Simulation summary

indium oxide (110) grown on dysprosium oxide (110) by r²SCAN+rVV10 with HSE06 band edges (remark: 4f levels left out) -> valence offset (film less substrate) 0.216 eV, conduction offset (film less substrate) -2.67 eV